Crystal	Symmetry	System	Method	Result
Pb2Rh3S2	R-3m, no. 166	Cl at the S position (Cl_S), 1 out of 8	DFT-PBEsol	density of states within about 0.4 eV of the Fermi level 0.510 states/eV per atom
SnZrHf2O8	Pm, no. 6	-	DFT-PBEsol	mean electron effective mass 0.44 electron masses